With r2SCAN+rVV10, we obtain for Sr-doped, O-deficient tetragonal ZrO2 (P42/nmc) with Sr on 6.25% of cation sites and compensating vacancies on 3.12% of O sites (clamped to the polar phase's (001) plane at 0% biaxial strain, in its own lowest orientation, one quasi-random Zr30Sr2O62 cell) (remark: the tetragonal cell is distorted, and is tetragonal only on average) a density (ρ) of 5.892 g/cc and an effective polar-mode frequency of 235 cm⁻¹.

With GGA-PBEsol, we obtain for germanium atoms randomly occupying silicon lattice sites in NiSi (nickel monosilicide) in Pnma, No. 62 (3.1 per 100 lattice sites, or 6% of the Si sites) a D_calc of 6.25 g/cc and a volumetric strain with respect to the ideal crystal with an equal number of sites (error bar of at least 0.5 percentage points) of 0.6 %.

Calculations on Cu80O20 as a non-crystalline solid (melt-quenched) with GGA-PBEsol (remark: a learned potential made the glass) yield a mass density (ρm) of 7.78 g/cc.

With r2SCAN+rVV10, we obtain for tin-doped tetragonal HfO2 (P42/nmc) with 3.12% of cation sites taken by Sn and 1.56% of O sites empty without charge compensation (stress-free, one quasi-random Hf31SnO63 cell) a density (ρ) of 10.446 g/cc.

With r2SCAN+rVV10, we obtain for In-doped, O-deficient tetragonal ZrO2 (P42/nmc) with In on 6.25% of cation sites and compensating vacancies on 1.56% of O sites (clamped to the polar phase's (111) plane at 0% biaxial strain, in its own lowest orientation, one quasi-random Zr30In2O63 cell) a density (ρ) of 6.117 g/cc and an effective polar-mode frequency of 208 cm⁻¹.

With r2SCAN+rVV10, we obtain for wz-Al0.75Sc0.25N with a cation-site La concentration of 8.33% ((0001) film at +3% biaxial strain, one quasi-random Al32Sc12La4N48 cell) a density (ρ) of 3.712 g/cc, an ω_eff,⊥ of the polar phonons (⊥ c) of 522 cm⁻¹ and an effective polar phonon frequency along the c axis of 403 cm⁻¹.

With r2SCAN+rVV10, we obtain for Al-Ta co-doped m-HfO2 (P21/c), 6.25 cat% Al and 6.25 cat% Ta (clamped to the polar phase's (001) plane at -2% biaxial strain, in its own lowest orientation, one quasi-random Hf28Al2Ta2O64 cell) a density (ρ) of 10.150 g/cc and an effective polar-mode frequency of 357 cm⁻¹.

Calculations on TiC as a non-crystalline solid (melt-quenched) with GGA-PBEsol (remark: some light atoms bonded to each other; not fully relaxed; a learned potential made the glass) yield a mass density (ρm) of 4.59 g/cc and a volume change from the Fm-3m crystal with as many atoms (uncertain by 0.5 points or more) of 9.1 %.